Q: What does TASK give for C substituting for O, with extra H, close to the interface of amorphous Al<sub>2</sub>O<sub>3</sub> with bixbyite-type In<sub>2</sub>O<sub>3</sub>(001) (2.5 Å into the bixbyite In2O3 from interface 1) (remark: one site in one model; the passivant doesn't stay bonded at the defect; includes a wider rearrangement of the stack; its depth differs with its charge; the same calculation in HSE06 missed its lab check)?
A: The ε(+3/-1) above E<sub>V</sub> of bixbyite In<sub>2</sub>O<sub>3</sub> is 2.01 eV.